DFT results

amorphous In-Ga-Zn oxide (In:Ga:Zn = 1:2:1), O atom (neighbours Ga at 1.84 Å (which has 4 O), Ga at 1.88 Å (5 O), In at 2.18 Å (5 O)), defect-free, quenched sample 5
functional: r²SCAN ΔSCF
remark: not checked against measurements; a learned potential made the glass
EB(O 1s) − ⟨EB(O 1s, defect-free film)⟩: 0.07 eV

AlN(101̄0) slab with a single H adsorbed on every top-layer N and a single NH₂ on every top-layer Al, band of the antisymmetric Al-N stretch of NH bonded to three Al (one mode per cell) at the reacting site after the step N-H* + HfCl4 → N-HfCl3* + HCl, lateral cell size 0.9 nm²
functional: r²SCAN+rVV10
remark: the product may have lower forms
⟨d⟩ of the stretching bonds: 1.880 Å

(111) surface of TiN with a full NH overlayer where the next nitrogen layer would lie, Al atom (bonded to O and 2 C, and to N of the surface) of intact adsorbed AlMe2(OiPr), θ = 1.08 nm⁻²
functional: r²SCAN ΔSCF on r²SCAN+rVV10 geometries
remark: not checked against measurements; an idealized termination; the hole is probably overscreened in this small cell
core-level Al 2p3/2 binding-energy shift (relative to Al bonded to O and 2 C in gaseous AlMe2(OiPr), after adding the adsorbate-free surface's work function): -3.87 eV
final-state (screening) part of the Al 2p3/2 shift (relative to Al bonded to O and 2 C in gaseous AlMe2(OiPr), after adding the adsorbate-free surface's work function): -1.91 eV

GaSb (space group F-43m) doped with 5.5×10²⁰ cm⁻³ O occupying 3.12% of the Sb sublattice, q = 0 dopants in a periodic supercell, undoped-host r2SCAN+rVV10 lattice parameters, 3m site symmetry, scalar-relativistic
functional: r2SCAN meta-GGA
remark: not checked against measurements; another form is close in energy, and other methods may prefer it; its carriers are neither clearly free nor bound
doping-induced valence band edge shift (aligned at the host cores): -0.112 eV
spectral weight PKm(k) of the valence band edge state: 85 %
oxygen character of the valence band edge: 1.0 %

antiferrodistortive strontium titanate, Tc_Ti center, M_tot = 1 μ_B at q = +2, M_tot = 2 μ_B at q = +1
functional: HISS
remark: depends on the cell's size; may include a distortion of the host itself; such values missed their lab check
relaxation energy in charge state +2, from the equilibrium geometry of charge state +1: 1.01 eV
electron–phonon coupling strength (Huang–Rhys factor) in charge state +2, from the geometry of charge state +1: 18
effective mode energy in charge state +2, one-dimensional +2/+1 configuration coordinate: 47 meV
relaxation energy in charge state +1, from the equilibrium geometry of charge state +2: 1.05 eV
electron–phonon coupling strength (Huang–Rhys factor) in charge state +1, from the geometry of charge state +2: 19
effective mode energy in charge state +1, one-dimensional +2/+1 configuration coordinate: 47 meV

the reaction MoBr* → Mo* + Br* on Mo(111)
functional: r²SCAN+rVV10//rev-vdW-DF2
remark: this method puts whole depositions too far uphill
reaction energy for separately adsorbed reactants and products: 0.02 eV

a shorted capacitor of polar (Pca21) HfO2 (111) between V(111) electrodes, 6 cation planes thick, bcc V strained to fit the film, abrupt single-domain model, polarization counted from cubic fluorite
functional: RPBE on r²SCAN+rVV10 geometries
remark: the same calculation in HSE06 missed its lab check; an electrode reconstructed
electron barrier Φe at the interface with negative bound polarization charge: 1.18 eV
Schottky barrier for electrons ΦBn (P toward the contact): 1.34 eV
Φp (P pointing away from the interface): 3.36 eV
hole barrier height for polarization directed toward the interface: 3.20 eV

hydroxylated α-Al₂O₃(0001) surface bearing 15.3 bridging OH per nm², reaction O-H* + SiI4 → O-SiI3* + HI (first ligand exchange), periodic cell with a 1.37 nm² cross section
functional: transition-state theory on RPBE//r²SCAN+rVV10
remark: r2SCAN+rVV10 missed its lab check on barriers
base-10 logarithm of the forward reaction rate (s⁻¹ per vacant site) for the gaseous reactant at 1 Torr and 100 °C: -26.1
base-10 logarithm of the forward reaction rate (s⁻¹ per vacant site) for the gaseous reactant at 1 Torr and 200 °C: -20.5
base-10 logarithm of the forward reaction rate (s⁻¹ per vacant site) for the gaseous reactant at 1 Torr and 300 °C: -16.8
base-10 logarithm of the forward reaction rate (s⁻¹ per vacant site) for the gaseous reactant at 1 Torr and 400 °C: -14.2

AlAs (space group F-43m) doped with 3.4×10²⁰ cm⁻³ Se occupying 1.56% of the As sublattice, without spin-orbit coupling, periodic arrangement of neutral dopant atoms, undoped bulk r2SCAN cell dimensions
functional: TASK on r²SCAN geometries
remark: not checked against measurements
electron–dopant scattering potential (rms matrix element × cell volume) for states 1.11 Å⁻¹ apart and 0.00 eV from the band edge: 87 eV Å³

hydroxylated hexagonal La₂O₃(0001) (10.0 OH/nm²), surface O atom (bonded to H and 2 La; accepting an H bond from O; 0.2 Å above the adsorbate-free surface's top heavy atom) beside intact adsorbed MeOH, θ = 0.83 nm⁻²
functional: r²SCAN ΔSCF on r²SCAN+rVV10 geometries
remark: its lab check passed, but had no case like this; one of several forms of this termination; the surface is metastable, as it has a lower form; the substrate's O line converged slowly; a bond of the surface opens; a little less sure, as it converged slowly
O 1s relative binding energy (substrate line set to zero): 2.81 eV
final-state component of the O 1s CLS (referenced to the substrate line): 1.54 eV

interstitial H in amorphous In-Ga-Mg oxide (In:Ga:Mg = 1:1:1), mean over 4 sites with 2 In + 1 Mg around the hydroxyl's O
functional: HSE06 hybrid DFT
remark: a learned potential made the glass; not checked against measurements
minimum one-hop energy barrier, proton to another O atom, q = +1: 0.48 eV

clean W(100), one impact of a neutral 25 eV He atom, at normal incidence, lateral offsets 1.81 Å and 1.89 Å from two W atoms at the top, surface at 0 K, at F_max on the projectile
functional: r²SCAN+rVV10 on r²SCAN geometries
remark: not checked against measurements; one trajectory, not a mean
E_pot relative to the resting slab plus the isolated projectile: 23.50 eV